Formula; Symmetry; Theory; Stoner factor (maximum value)
V3Ni; Pm-3n; linear response in LDA; 0.73